Calculated properties

[PBEsol+DMFT] rhombohedral IrCo3Ag4Te8 [R-3m]: largest lasting moment of a d shell in the paramagnet = 0.128 μB, largest instantaneous moment of a d shell = 1.314 μB, mass enhancement of the quasiparticles = 1.158
[PBEsol+DMFT] monoclinic Fe2Sr2NaN3 [C2/c], -4.5% uniaxial strain along [100], other dimensions held: largest lasting moment of a d shell in the paramagnet = 2.346 μB, largest instantaneous moment of a d shell = 2.663 μB
[PBEsol+DMFT] triclinic C6H6Cl6FeO9Ru2 [P-1], at 1.5 GPa: largest lasting moment of a d shell in the paramagnet = 3.861 μB, largest instantaneous moment of a d shell = 3.879 μB
[PBEsol+DMFT] tetragonal MnVBaP2 [I-4m2], -1.5% biaxial strain in the (001) plane: largest lasting moment of a d shell in the paramagnet = 1.595 μB, largest instantaneous moment of a d shell = 2.446 μB, mass enhancement of the quasiparticles = 3.023
[PBEsol+DMFT] tetragonal Al2Ni3Mn [P4/mmm]: largest lasting moment of a d shell in the paramagnet = 3.557 μB, largest instantaneous moment of a d shell = 3.710 μB
[PBEsol+DMFT] tetragonal Ir6CrMo [P4/mmm]: largest lasting moment of a d shell in the paramagnet = 1.713 μB, largest instantaneous moment of a d shell = 2.575 μB, mass enhancement of the quasiparticles = 2.144
[PBEsol+DMFT] rhombohedral Al3Co2Fe3 [R3m], at 3 GPa: largest lasting moment of a d shell in the paramagnet = 2.252 μB, largest instantaneous moment of a d shell = 2.563 μB
[PBEsol+DMFT] tetragonal Pt9CrTi2 [P4/mmm]: largest lasting moment of a d shell in the paramagnet = 3.855 μB, largest instantaneous moment of a d shell = 4.021 μB
[PBEsol+DMFT] rhombohedral AuNi [R-3m], on the lattice of PtAu: largest lasting moment of a d shell in the paramagnet = 0.703 μB, largest instantaneous moment of a d shell = 1.036 μB, mass enhancement of the quasiparticles = 5.955
[PBEsol+DMFT] monoclinic VHf2S2Se4 [Cm], +2% biaxial strain in the (001) plane: largest lasting moment of a d shell in the paramagnet = 1.268 μB, largest instantaneous moment of a d shell = 2.021 μB, mass enhancement of the quasiparticles = 2.264
[PBEsol+DMFT] tetragonal Ga2Ti2Fe [P4/mbm], +1.5% biaxial strain in the (001) plane: largest lasting moment of a d shell in the paramagnet = 0.934 μB, largest instantaneous moment of a d shell = 2.029 μB, mass enhancement of the quasiparticles = 2.084
[PBEsol+DMFT] TiVN2 [R-3m], -1.5% biaxial strain in the (0001) plane: largest lasting moment of a d shell in the paramagnet = 0.626 μB, largest instantaneous moment of a d shell = 1.881 μB, mass enhancement of the quasiparticles = 1.645
[PBEsol+DMFT] monoclinic C4H16Cl4FeN2 [P2_1/c]: largest lasting moment of a d shell in the paramagnet = 3.858 μB, largest instantaneous moment of a d shell = 3.877 μB
[PBEsol+DMFT] monoclinic NbAlCN [C2/m]: largest lasting moment of a d shell in the paramagnet = 0.063 μB, largest instantaneous moment of a d shell = 1.632 μB, mass enhancement of the quasiparticles = 1.070
[PBEsol+DMFT] tetragonal Al2MnV [P4/mmm]: largest lasting moment of a d shell in the paramagnet = 2.314 μB, largest instantaneous moment of a d shell = 2.783 μB
[PBEsol+DMFT] Mn3Co3Ni [I4mm] (remark: not the ground state): largest lasting moment of a d shell in the paramagnet = 0.979 μB, largest instantaneous moment of a d shell = 2.262 μB, mass enhancement of the quasiparticles = 1.819